Simulation summary

According to transition-state theory on HSE06-D3(BJ)//r2SCAN+rVV10, ethanol adsorbed on wurtzite-type CoO(0001) surface with a bridging OH coverage of 5.7 nm⁻² (model of the native oxide of Co) (in-plane cell area 1.40 nm², pressure of the gas 10 Pa) (remark: not checked against measurements; includes a rearrangement of the surface) has a log10 of the fractional coverage of physisorbed or chemisorbed intact molecules in equilibrium with the gas at 250 °C, not counting reactions of -1.9.
At the transition-state theory on optB88-vdW//r2SCAN+rVV10 level, the reaction C8H18O3P* + H2 → OctPO3H2 + H* at a full inhibitor layer of octylphosphonic acid (bound by OctPO3H2 + NH2* → PC8H18O3* + NH3; 4.3 per nm²) on amorphous Si3N4 with 4.3 NH2 and 4.3 NH per nm² (1.16 nm² cell, gas at 10 Pa) (remark: r2SCAN+rVV10 missed its lab check on layers' densities and losses; its edge-sharing tetrahedra may be unusually reactive; one patch of a glass that a learned potential made; the slab has a lower form) shows a log10 of the net rate per site in s⁻¹ at 150 °C, ignoring competing reactions of -33.5, a log10 of the net rate per site in s⁻¹ at 250 °C, ignoring competing reactions of -24.9, a log10 of the net rate per site in s⁻¹ at 350 °C, ignoring competing reactions of -19.1 and a log10 of the net rate per site in s⁻¹ at 450 °C, ignoring competing reactions of -15.1.
According to r2SCAN+rVV10, the reaction Ge-H* + Ru(tmm)(CO)3 → Ge-Ru(CO)3(tmm·H)* (Ru(tmm)(CO)3 = tricarbonyl(trimethylenemethane)ruthenium) at a full inhibitor layer of (dimethylamino)trimethylsilane (bound by SiMe3(NMe2) + H* → SiC3H9* + C2H7N; 3.3 per nm²) on Si0.5Ge0.5(100) surface in which each Si–Ge dimer has OH on Si and H on Ge, with the OH alternating between the two sides of the row (A = 1.22 nm² per cell) (remark: not checked against measurements; a structure isn't fully relaxed; from a constrained structure, not a true saddle; one random arrangement of the alloy) has a transition-state level, with the zero of energy at the separated reactants of 4.13 eV, a ΔE‡ (from the adsorbed state) of 4.61 eV and a ΔE‡ shift of the TS level by the inhibitor (inhibited − uninhibited, best site on each) of 3.08 eV.
At the rev-vdW-DF2//r2SCAN+rVV10 level, tetrakis(dimethylamido)hafnium adsorbed on a full inhibitor layer of hexanethiol (bound by HexSH → C6H13S* + ½ H2; 6.1 per nm²) on clean W(110) (A = 1.48 nm² per cell) (remark: not checked against measurements) shows an adsorption energy of the intact molecule, negative when bound of -0.45 eV.
According to rev-vdW-DF2//r2SCAN+rVV10, tetrakis(dimethylamido)hafnium adsorbed on a full inhibitor layer of aniline (bound by aniline + OH* → C6H6N* + H2O; 4.9 per nm²) on wurtzite ZnO(0001) surface hydroxylated with 5.6 OH/nm² at bridging sites (A = 1.44 nm² per cell) (remark: not checked against measurements; the polar slab has an unscreened field) has an adsorption energy of the intact molecule, negative when bound of -0.59 eV.
According to transition-state theory on ωB97M-V//r2SCAN+rVV10, (cyclopentadienyl)tris(dimethylamido)hafnium adsorbed on a full inhibitor layer of 1-hexyne (bound by BuCCH + OH* → C6H9* + H2O; 5.0 per nm²), less one molecule per cell, on a-HfO2 slab with 6.7 surface OH per nm² (in-plane cell area 1.19 nm², pressure of the gas 10 Pa) (remark: not checked against measurements; one patch of a glass that a learned potential made; with estimated vibrations) has a log10 of the fractional coverage of physisorbed or chemisorbed intact molecules in equilibrium with the gas at 250 °C, not counting reactions of -5.8.
According to r2SCAN+rVV10, (cyclopentadienyl)tris(dimethylamido)hafnium adsorbed on H–Si(110) (every top-layer Si singly H-terminated) (A = 1.25 nm² per cell) (remark: not checked against measurements) has an adsorption energy of the intact molecule, negative when bound of -0.60 eV.
At the transition-state theory on HSE06-D3(BJ)//r2SCAN+rVV10 level, triisobutylaluminium adsorbed on a full inhibitor layer of (dimethylamino)trimethylsilane (bound by SiMe3(NMe2) + H* → SiC3H9* + C2H7N; 0.7 per nm²) on methylated amorphous SiO2 (a model of SiOCH), with 2.8 Si-CH3 and 1.4 OH per nm² (1.45 nm² cell, gas at 10 Pa) (remark: not checked against measurements; one patch of a glass that a learned potential made; the slab may have a lower form; with estimated vibrations) shows a log10 of the fractional coverage of physisorbed or chemisorbed intact molecules in equilibrium with the gas at 250 °C, not counting reactions of -6.9.
According to transition-state theory on optB88-vdW//r2SCAN+rVV10, the reaction Ru(EtCp)2 → C14H17Ru* + H* (by C-H scission; Ru(EtCp)2 = bis(ethylcyclopentadienyl)ruthenium) at a full inhibitor layer of benzenethiol (bound by PhSH → C6H5S* + ½ H2; 1.9 per nm²) on clean Ru(0001) (in-plane cell area 1.57 nm², pressure of the gas 10 Pa) (remark: not checked against measurements; the inhibitors move aside, over an unknown barrier; with estimated vibrations) has an Arrhenius activation energy for reaction from the adsorbed state (250 °C) of 0.92 eV, a log10[k(250 °C)/s⁻¹] for the adsorbed precursor state reacting of 4.0, a common logarithm of the rate coefficient for the reverse process (per second) at 250 °C of 11.4 and a log10 of the reactive sticking coefficient at 250 °C of -6.5.
According to r2SCAN+rVV10, the reaction O-H* + Ru(EtCp)2 → O-Ru(EtCp)* + EtCpH (Ru(EtCp)2 = bis(ethylcyclopentadienyl)ruthenium) at a full inhibitor layer of acetic acid (bound by AcOH + OH* → C2H3O2* + H2O; 4.1 per nm²), less one molecule per cell, on amorphous MoO3 with 4.1 OH per nm² (a model of molybdenum's native oxide) (1.46 nm² cell) (remark: not checked against measurements; a structure isn't fully relaxed; one patch of a glass that a learned potential made; the reference layer relaxed to a lower form) has a reaction energy to the adsorbed products, relative to the separated reactants of -0.09 eV and a reaction energy between isolated reactants and isolated products of 1.47 eV.
According to transition-state theory on r2SCAN+rVV10, the reaction Mo(NtBu)2(NMe2)* + H2 → MoH(NtBu)2* + HNMe2 (with further changes of bonds) on surface product of (t-BuN)2Mo(NMe2)2 + O-H* → O-Mo(N-t-Bu)2(NMe2)* + NHMe2 on a-TiO2 with 4.1 OH sites per square nanometer (in-plane cell area 1.46 nm², pressure of the gas 10 Pa) (remark: not checked against measurements; one patch of a glass that a learned potential made; other bonds change too; the precursor's own reaction is doubtful) has a lg(k_des/s⁻¹) for gaseous product desorption, T = 250 °C of 8.0 and a log10 of the reactive sticking coefficient at 250 °C of -6.6.
According to transition-state theory on optB88-vdW//r2SCAN+rVV10, the reaction Ru(dmpd)* + H2 → RuH(dmpd)* + H* (with that H on an atom that held the fragment) on amorphous Ta2O5 at an OH density of 4.7 per nm² on which Ru(dmpd)2 has reacted with a surface O-H* to give O-Ru(dmpd)* and Hdmpd (in-plane cell area 1.27 nm², pressure of the gas 10 Pa) (remark: not checked against measurements; a lower path may exist; an unconfirmed saddle; one patch of a glass that a learned potential made; the adsorbed and transition states count from slightly different forms of the surface; the precursor's own reaction is doubtful; the product can fall back, so it assumes a further step that takes 1 s; the slab has a lower form; with estimated vibrations) has a log10 of the net rate per site in s⁻¹ at 150 °C, ignoring competing reactions of -20.4, a log10 of the net rate per site in s⁻¹ at 250 °C, ignoring competing reactions of -18.5, a log10 of the net rate per site in s⁻¹ at 350 °C, ignoring competing reactions of -17.1 and a log10 of the net rate per site in s⁻¹ at 450 °C, ignoring competing reactions of -16.1.